Calculated properties

H interstitial near the GeO2–Ge(001) interface, d = 0.3 Å from interface 2 into a-GeO2, bonding: 1 O (q = +1), 1 O (q = -1); HISS (remark: one site in one model; a metastable level in HSE06; includes a wider rearrangement of the stack; the H stays a proton, with its electrons on the stack's own atoms; the same calculation in HSE06 missed its lab check); transition level above valence band of Ge (0/-1): 0.83 eV